Calculations on PtIn2Te5 in C2/m with r2SCAN+rVV10 yield an energy of formation of -0.32 eV/atom. Calculations on LaCo2AlO5 in P-1 with HSE06 yield an energy of formation of -2.51 eV/atom. Calculations on CaSn(CO3)2 in P21/c with r2SCAN+rVV10 yield an energy of formation of -1.94 eV/atom. With r2SCAN+U, we obtain for HgNi4O5 in R-3m an energy of formation of -1.06 eV/atom. With r2SCAN+rVV10, we obtain for GaO in Pnnm, no. 58 an energy of formation of -1.75 eV/atom. With r²SCAN, we obtain for Ba2Sr2MnFeTaWO12 in R3 an energy of formation of -2.85 eV/atom. Calculations on La2SiN2S2 in P-1 with r2SCAN+rVV10 yield an energy of formation of -1.95 eV/atom. With r²SCAN, we obtain for WGe2 in Pnma, no. 62 an energy of formation of 0.07 eV/atom.